Calculated properties

reaction TaH2(NH2)Cp2* → TaH2Cp2* + NH2* on N-terminated ε-TaN(10-11) / rev-vdW-DF2 (remark: the barrier may be too low, as DFT didn't follow the whole path) / Ta-N distance in the transition state (breaking bond): 3.51 Å / magnitude of the transition state's imaginary frequency (rigid slab): 77 cm-1 / net Bader charge on the adsorbate in the transition state: -0.80 e / zero-point correction to the forward barrier: -0.08 eV